First-principles data

DFT (PBE) gives a sheet of TaNbS2Se2 (+0.8% biaxial strain in its plane) a work function of 4.9 eV.

vdW-DF-cx predicts that TiIn₃O₆ (R3) has a calculated band gap of 0.0 eV.

DFT (PBEsol) predicts that InGaZnO₄ (R3m) (uniaxially strained by +2% along [112̄0], zero transverse strain) (remark: doubtful) has a hole mass (harmonic mean over directions) of 0.977 m_e.

DFT (PBEsol) gives PtCoGeSi (Pm) a mean distance from the Co site to its 10 nearest neighbours of 2.536 Å.

r2SCAN meta-GGA gives rock-salt LiCl (Fm-3m) (+3% biaxial strain in the (110) plane) a mean electron effective mass of 0.47 m_e.

MACE-MPA-0 (machine-learned potential) gives SnSe₂ (I4̄2d) (in the unit cell of GeSe₂) (remark: without LO-TO splitting) a highest zone-center phonon frequency of 232 cm-1.

r2SCAN meta-GGA predicts that ZrSn2SiO8 (P3m1) has a hole mass (harmonic mean over directions) of 3.443 m_e.

PET-OMAD-S (machine-learned potential) gives Hf3TiN4 (Pm-3m) (+1.5% biaxial strain in the (001) plane) a volume of 11 Å³/atom.

DFT (PBEsol) gives Ru ((0001) in-plane biaxial strain of +1%, no out-of-plane cell relaxation) a lowest optical phonon at the zone centre (negative if imaginary) of 192.5 cm⁻¹.

DFT (PBE) predicts that Sc₂InGaO₆ (P3̄m1) (uniaxial strain ∥ [0001]: -0.75%) (remark: without LO-TO splitting) has a highest zone-center phonon frequency of 622 cm-1.

DFT (PBEsol) predicts that half-Heusler YPtBi (under biaxial strain of -4.5% in the (111) plane) has an energy relative to the unstrained cell of 59.01 meV/atom and a mean in-plane stress, positive in tension of -8.945 GPa.

PW91 gives K₂CuMnF₆ (Fm3̄m) a net magnetic moment of 0.4 μB/atom.

DFT (PBEsol) gives InGaAlSb₃ (Imm2) a lowest optical phonon at the zone centre (negative if imaginary) of 41.68 cm⁻¹.

HSE06 hybrid DFT gives BiSb₇Te₁₂ (R3m) (under biaxial strain of +2% in the (0001) plane) (remark: doubtful: the step to a band edge, which was taken from another method's bands, may not hold here) a calculated band gap of 0.0 eV.

r2SCAN meta-GGA predicts that Ga₂Al₂PAs₃ (P4̄m2) (under biaxial strain of -1% in the (001) plane) has a hole mass (harmonic mean over directions) of 0.230 m_e, an energy relative to the unstrained cell of 1.742 meV/atom and a mean in-plane stress, positive in tension of -1.294 GPa.

MACE-MPA-0 (machine-learned potential) predicts that HfZrGe₂O₈ (Pm) has a lowest optical phonon at the zone centre (negative if imaginary) of 92.99 cm⁻¹.

r2SCAN meta-GGA gives Fe3Co2Ni (P4/mmm) (+1.8% shear strain between [100] and [001]) a density of states within about 0.2 eV of the Fermi level of 0.827 states/eV per atom, a spin polarisation near the Fermi level of -66.59 %, a largest spin moment on one atom of 3.055 μB, an energy relative to the unstrained cell of 1.484 meV/atom and a shear stress of 2.310 GPa.

DFT (PBE) predicts that ZrTi₂GeO₈ (Cm) (sheared by +4.5% between the [100] and [010] axes) (remark: doubtful) has a hole mass (harmonic mean over directions) of 2.627 m_e.

vdW-DF-cx gives SnPb₄Ge₅ (Imm2) (remark: doubtful: it includes the strain energy of another functional's geometry) a formation energy of 0.2 eV/atom.

DFT (PBE) gives HgZn₂STe₂ (P3m1) a lowest optical phonon at the zone centre (negative if imaginary) of 24.23 cm⁻¹.

DFT-LDA gives Ag₂MnSnS₄ (I4̄2m) a formation energy of -0.4 eV/atom.

rVV10 gives Fe4Co3Ni (I4/mmm) (+2.4% biaxial strain in the (100) plane) a density of states within about 0.2 eV of the Fermi level of 1.095 states/eV per atom, a spin polarisation near the Fermi level of -72.31 % and a largest spin moment on one atom of 2.765 μB.

DFT (PBE) predicts that Sc₆InN₇ (Immm) (uniaxial strain ∥ [010]: -1.5%) has a hole mass (harmonic mean over directions) of 0.407 m_e, an energy relative to the unstrained cell of 2.703 meV/atom and a uniaxial stress, positive in tension of -4.860 GPa.

MACE-MPA-0 (machine-learned potential) predicts that Co2TiAg (Pmm2) has a shear modulus (Hill average) of 27.15 GPa, a Young's modulus (Hill average) of 75.57 GPa, a Poisson's ratio (Hill average) of 0.392, a longitudinal speed of sound in a polycrystal of 4.349 km/s, a transverse speed of sound in a polycrystal of 1.835 km/s and an elastic Debye temperature of 255.8 K.

SevenNet-0 (machine-learned potential) predicts that FeCo₂ (C2/m) (under biaxial strain of -1.5% in the (001) plane) has a volume of 11 Å³/atom.

CHGNet 0.3.0 (machine-learned potential) gives CdPbSSe (R3m) (under biaxial strain of +1.6% in the (0001) plane) an energy relative to the unstrained cell of 1.483 meV/atom and a mean in-plane stress, positive in tension of 0.593 GPa.

DFT-LDA gives Hg₄SeSTe₂ (P4/mmm) a volume of 24 Å³/atom.

PET-OMat-S (machine-learned potential) predicts that HfBrCl (P4/nmm) has a lowest optical phonon at the zone centre (negative if imaginary) of 96.05 cm⁻¹.

PET-OMat-S (machine-learned potential) predicts that PbSiC2 (R3m) has a volume of 14 Å³/atom.

rSCAN predicts that Ba₂ScTaO₆ (Pmm2) (uniaxially strained by +3% along [100], zero transverse strain) (remark: doubtful) has a hole mass (harmonic mean over directions) of 1.661 m_e.

TPSS gives TaVSe₅ (Pm) (in the unit cell of TaNbSe₅) a density of states within about 0.2 eV of the Fermi level of 0.394 states/eV per atom, a spin polarisation near the Fermi level of 58.11 % and a largest spin moment on one atom of 1.791 μB.

r2SCAN+rVV10 predicts that Na₂TaNbO₆ (R3) has a volume of 12 Å³/atom.